Simulation summary

| Crystal | System | Functional | Remark | Isotropic part of the ²⁹Si hyperfine tensor [MHz] | ²⁹Si anisotropic hyperfine parameter b (with A∥ = a + 2b) [MHz] |
|---|---|---|---|---|---|
| 4H-CSi | gallium atom occupying a silicon lattice site adjacent to an oxygen atom occupying a carbon lattice site, 4H polytype, charge 0, spin 1/2, on the hexagonal site of Si and the quasi-cubic site of C, about C1 symmetry, nucleus: Si with 4 C at 1.88 to 1.89 Å, 2.9 Å from the atom with the most spin | r2SCAN on HSE06 geometries | the isotropic part lacks core polarization | -32.7 | -1.38 |
| Si | substitutional bismuth dopant adjacent to a substitutional platinum dopant, charge 0, spin 1/2, about Cs symmetry, nucleus: Si with 3 Si at 2.34 Å and 1 Bi at 2.63 Å, 4.43 Å from the atom with the most spin | DD-PBE0 on HSE06 geometries | the ground state is unsure; the isotropic part lacks core polarization | -15.3 | -7.81 |